Compound	Method	Remark	ΔH$_{r}$(T = 298 K) [kJ mol⁻¹]
gas-phase ligand-exchange reaction of MoO$_{2}$F$_{2}$ with SiH$_{3}$N(CH$_{3}$)$_{2}$ to form MoO$_{2}$(N(CH$_{3}$)$_{2}$)F and SiH$_{3}$F	PBE0-D3(BJ)//ωB97X-D3(BJ)	not checked against measurements	-63.3